Calculated properties

Formula; Space group; Case; Method; Remark; Workfunction [eV]; expt.
(110)-oriented tetragonal intermetallic Ta3W4Cr surface; P4/mmm, tetragonal; slab thickness = 11.1 Å; DFT (r2SCAN); -; 4.79; -
MgSc2Zn; P4mm; (110) surface, 4.4 Å film; DFT (r2SCAN); -; 3.28; -
Ti6NO; P-31c; (10-10) surface, 8.9 Å film; hybrid DFT (HSE06); -; 3.16; -
Zr2Ir6B; Fm-3m; (111) surface, 4.6 Å film; DFT-PBEsol; -; 4.96; -
(110)-oriented cubic intermetallic Ta2WMn surface; Fm-3m, cubic; slab thickness = 11.1 Å; hybrid DFT (HSE06); doubtful; 4.87; -
magnesium manganese germanide (MgMnGe); -; (100) thin film, ~8 Å thick, outermost Mg replaced by Ga; DFT (r2SCAN); -; 4.70; -
(100)-oriented tetragonal intermetallic SrRh2Ga2 surface; P4/nmm, tetragonal; slab thickness = 6.5 Å; hybrid DFT (HSE06); -; 3.68; -
SrCuZnGe2; P4/nmm; (100) surface, 6.4 Å film; DFT-PBEsol; -; 3.92; -
Ag4Al3; Immm; (100) surface, 4.6 Å film; HSE03; -; 4.33; -
(110)-oriented tetragonal intermetallic Y2NiZn surface; P4/mmm, tetragonal; slab thickness = 12.1 Å; hybrid DFT (HSE06); -; 3.33; -
(100)-oriented CrB-type TaB surface; -; slab thickness = 4.9 Å; DFT-PBEsol; -; 4.22; TaB (Cmcm): work function = 2.9 eV
(010)-oriented orthorhombic intermetallic SrCaPdGa surface; Amm2, orthorhombic; slab thickness = 10.9 Å; hybrid DFT (HSE06); -; 2.95; -
hexagonal calcium copper silicide (CaCu2Si); P6_3/mmc, hexagonal; (10-10) surface plane, slab thickness = 7.0 Å; DFT (r2SCAN); doubtful; 3.32; -
(100)-oriented tetragonal intermetallic Ti2Co2Al surface; P4/mbm, tetragonal; slab thickness = 13.5 Å; DFT (LDA); -; 3.97; -
cubic cobalt selenide (CoSe2); Fd-3m, cubic; (001) surface plane, slab thickness = 7.2 Å; v2-sregTM; -; 5.18; -
(100)-oriented orthorhombic intermetallic TaIr surface; Pmma, orthorhombic; slab thickness = 6.9 Å; mBEEF; -; 4.73; -